Simulation summary

[r²SCAN] Sc3BN4 (P21/m): mean distance from the B site to its 6 nearest neighbours = 2.084 Å